First-principles data

r2SCAN gives Ti8Rh7Al15 (space group Imm2) an enthalpy of formation of -0.83 eV per atom.
r2SCAN predicts that tetragonal Au$_{2}$OY$_{4}$ (space group I4/mmm) has a bulk modulus B of 91 GPa.
r2SCAN gives tetragonal AgBa$_{2}$O$_{4}$Sc (space group P4/mmm) a mass density of 5.71 g cm⁻³, an energy above the convex hull of competing phases of -12 meV atom⁻¹ and an E$_{coh}$ per atom of 5.51 eV per atom.
r²SCAN+rVV10 predicts that rhombohedral GaPdSr$_{2}$ (space group R3m) has a magnetic moment of 0.00 μB per atom.
HSE06 gives orthorhombic GaInS$_{2}$Se (space group Cmc2$_{1}$) a calculated bandgap energy of 2.38 eV.
r2SCAN predicts that orthorhombic N$_{2}$WZr (space group Pnma) has an atomic volume of 11.1 Å3/atom.
r2SCAN gives hexagonal Co$_{3}$Ni$_{2}$Y (space group P6/mmm) a mass density of 7.78 g cm⁻³, an energy above the convex hull of competing phases of 49 meV atom⁻¹, an E$_{coh}$ per atom of 4.75 eV per atom and a DOS at E$_{F}$ of 0.90 per eV per atom.
r²SCAN+rVV10 predicts that monoclinic GeSbSe (space group C2/m) has an atomic volume of 28.3 Å3/atom.